Formula	Space group	Functional	Result
Y<sub>4</sub>SbAsSe<sub>2</sub>	P2/m	r2SCAN+rVV10	occupied As 4s band centre relative to E<sub>F</sub> -11.45 eV; per-atom electron population of the occupied As(4p) states 4.0; occupied As 4p band centre relative to E<sub>F</sub> -3.32 eV; per-atom electron population of the occupied Se(4p) states 4.7; occupied Se 4p band centre relative to E<sub>F</sub> -4.96 eV
KCoNpS<sub>3</sub>	P2<sub>1</sub>/m	DFT (r2SCAN)	occupied Np 5f band centre relative to E<sub>F</sub> -1.25 eV; per-atom electron population of the occupied S(3p) states 4.7; occupied S 3p band centre relative to E<sub>F</sub> -3.46 eV
Y<sub>3</sub>As<sub>2</sub>S	Immm	DFT (r2SCAN)	occupied S 3p band centre relative to E<sub>F</sub> -5.09 eV
YFeBC	P4/nmm	DFT (r2SCAN)	occupied C 2p band centre relative to E<sub>F</sub> -2.99 eV
TlMnGeSe<sub>3</sub>	P2<sub>1</sub>/m	r2SCAN+rVV10	occupied Ge 4s band centre relative to E<sub>F</sub> -8.51 eV; per-atom electron population of the occupied Ge(4p) states 2.3; per-atom electron population of the occupied Se(4p) states 4.6; occupied Se 4p band centre relative to E<sub>F</sub> -3.12 eV
LaBiS	P4/nmm	r2SCAN+rVV10	occupied Bi 6p band centre relative to E<sub>F</sub> -2.63 eV; per-atom electron population of the occupied S(3p) states 4.7; occupied S 3p band centre relative to E<sub>F</sub> -3.31 eV
GaZr<sub>2</sub>Te<sub>4</sub>	P2/m	r2SCAN+rVV10	occupied Te 5s band centre relative to E<sub>F</sub> -11.56 eV; per-atom electron population of the occupied Te(5p) states 4.4; occupied Te 5p band centre relative to E<sub>F</sub> -3.13 eV
CaLa<sub>6</sub>Te<sub>8</sub>	Fm-3m	r2SCAN+rVV10	occupied Te 5p band centre relative to E<sub>F</sub> -3.52 eV
Cs<sub>3</sub>KPu<sub>2</sub>Br<sub>9</sub>	P-1	r2SCAN+U	occupied Pu 5f band centre relative to E<sub>F</sub> -1.42 eV; per-atom electron population of the occupied Br(4p) states 5.5; occupied Br 4p band centre relative to E<sub>F</sub> -4.38 eV
Sr2ZnSbS5	Cmc21	DFT (r2SCAN)	occupied S 3p band centre relative to E<sub>F</sub> -2.52 eV
CsRb<sub>2</sub>Pa<sub>3</sub>S<sub>8</sub>	Cm	r2SCAN+rVV10	occupied Pa 5f band centre relative to E<sub>F</sub> -1.93 eV; per-atom electron population of the occupied S(3p) states 4.6; occupied S 3p band centre relative to E<sub>F</sub> -3.38 eV
Ca<sub>2</sub>In<sub>4</sub>Bi<sub>3</sub>	C2/m	r2SCAN+rVV10	occupied Bi 6p band centre relative to E<sub>F</sub> -2.56 eV